| Compound | Case | Theory | Remark | Result |
|---|---|---|---|---|
| 2H-AlN | vacant aluminum site paired with substitutional zirconium on the aluminum site, charge -1, spin 1/2, about C1 symmetry, nucleus: Al with 4 N at 1.87 to 1.90 Å, 1.87 Å from the atom with the most spin | hybrid DFT (HSE06) | the sign means little, as η is near 1 | quadrupole coupling eQVzz/h of ²⁷Al 3.88 MHz; field-gradient asymmetry η 0.90 |
| sapphire (Al₂O₃) | substitutional silicon on the aluminum site paired with substitutional carbon on the oxygen site, charge +1, spin 1, about C1 symmetry, nucleus: Al with 5 O at 1.84 to 1.98 Å and 1 C at 2.00 Å, 2.0 Å from the atom with the most spin | r2SCAN on HSE06 geometries | - | quadrupole coupling eQVzz/h of ²⁷Al -5.09 MHz; net spin on the atom (in its Voronoi cell) 0.042 electrons |